DFT results

With a collision-limit estimate on CCSD(T)//PBE0-D3(BJ), we obtain for the gas-phase reaction Pd(MeCp)2 → Pd(MeCp) + MeCp (remark: not checked against measurements; a ground state's spin is unsure) an upper-bound log10 k(p→∞) at 200 °C, with k in s⁻¹ of -8.4, an upper-bound log10 k(p→∞) at 300 °C, with k in s⁻¹ of -3.4 and an upper-bound log10 k(p→∞) at 400 °C, with k in s⁻¹ of 0.1. Calculations on the etch reaction MgCl2(s) + en(g) → MgCl2(en)(g) (en = ethylenediamine) of bulk MgCl2 (space group R-3m) with rev-vdW-DF2//r2SCAN+rVV10 (remark: only r2SCAN+rVV10 has a lab check's verdict) yield a ΔE_overall per atom removed of 0.30 eV. Calculations on BH3(ads) on Mo(111) with detailed balance with unit sticking on RPBE//rev-vdW-DF2 (remark: the same calculation in rev-vdW-DF2 missed its lab check on binding energies) yield a log10 k_des (s⁻¹) at 200 °C of -7.7, a log10 k_des (s⁻¹) at 300 °C of -3.4 and a log10 k_des (s⁻¹) at 400 °C of -0.5. Calculations on substitutional vanadium in cubic diamond (carbon) (charge +1, V relaxed off the site) with DFT (r2SCAN) yield a smallest eigenvalue of the on-site force-constant matrix of V of 24.5 eV/Å², an on-site force constant of V along the intermediate principal axis of 59.9 eV/Å² and an on-site force constant of V along the stiffest direction of 59.9 eV/Å². With B2GP-PLYP-D3(BJ)//ωB97X-D3(BJ), we obtain for the gas-phase dissociative electron attachment e⁻ + TaCl(NMe2) → TaCl + NMe2⁻ (remark: not checked against measurements; a ground state's spin is unsure; spin-contaminated) a thermodynamic threshold energy at 0 K of 3.94 eV. With ωB97M-V//ωB97X-D3(BJ), we obtain for the gas-phase dissociation Ta(NMe2)5⁺ → Ta(NMe2)4⁺ + NMe2 (remark: not checked against measurements) a dissociation energy at 0 K of 0.99 eV. With r2SCAN on r2SCAN+rVV10 geometries, we obtain for reacted CF3COOH (split into C2F3O2 (on Zr) and H (on O)) on hydroxylated (-111) face of monoclinic-phase ZrO2 bearing 4.5 bridging OH groups per square nanometer (coverage 0.75 per nm²) (remark: other products may be lower) a change in the vacuum energy level from the adsorbate-free to the adsorbate-covered surface of 0.21 eV. With r2SCAN-D4/SMD//B3LYP-D4 with 12 explicit outer waters, we obtain for the aqueous equilibrium [Cr(NH3)5(H2O)]³⁺ + NH3 ⇌ [Cr(NH3)6]³⁺ + H2O (remark: the same calculation in ωB97M-V/SMD missed its lab check; the method's mean absolute error on like measurements is 1.9 log units) a log₁₀ K_bind (25 °C) of 1.6. Calculations on intact adsorbed trimethyl(pyrrolidino)silane on hydroxylated monoclinic HfO2(-111) surface (2.3 terminal OH/nm², 2.3 bridging OH/nm²) (coverage 0.76 per nm²) with r2SCAN on r2SCAN+rVV10 geometries yield a change in the vacuum energy level from the adsorbate-free to the adsorbate-covered surface of -0.65 eV. With DFT (r2SCAN), we obtain for substitutional P on the Zn site in zinc(II) oxide (charge +3, C3v symmetry, local vibrational mode: the highest of 3 found about its light atoms, 2-fold degenerate) (remark: further local modes may be missing) a fraction of the mode's kinetic energy localized on the defect's P atom of 0.46, a fractional contribution to the mode's kinetic energy from the largest contributor of 3 oxygen atoms 1.57 Å from the defect's phosphorus of 0.18, a mode kinetic energy fraction on O at 1.57 Å from the defect P atom (2nd highest value among 3 such neighbors) of 0.18 and a proportion of the vibrational mode's kinetic energy carried by an O neighbour 1.57 Å away from the P of the defect (3rd greatest share of 3 such neighbours) of 0.16. With hybrid DFT (HSE06), we obtain for Sn_W+V_Se defect complex in free-standing 2H-WSe2 single layer (remark: such values missed their lab check) a trap level Et − Ev (+/0) of 0.13 eV, a trap depth Ec − Et (+/0) of 1.94 eV, a Fermi-level position of the +1/0 charge-state transition, with the vacuum level as zero of -5.34 eV, a trap level Et − Ev (0/-) of 1.00 eV, a trap depth Ec − Et (0/-) of 1.07 eV and a Fermi-level position of the 0/-1 charge-state transition, with the vacuum level as zero of -4.47 eV. Calculations on a freestanding 0.21-nm-thick (110)-oriented thin film of ruthenium monosilicide (space group No. 221) (1 atomic layer, 300 K, current along [001]) with DFT (r2SCAN) (remark: not checked against measurements; magnetic here, unlike the bulk, perhaps spuriously) yield a conductance per unit width in the ballistic limit (Fermi energy shifted by -0.2 eV) of 3.06 G₀/nm, a conductance per unit width in the ballistic limit (Fermi energy shifted by -0.1 eV) of 3.06 G₀/nm, a conductance per unit width in the ballistic limit (Fermi energy shifted by +0.1 eV) of 3.22 G₀/nm and a conductance per unit width in the ballistic limit (Fermi energy shifted by +0.2 eV) of 3.37 G₀/nm.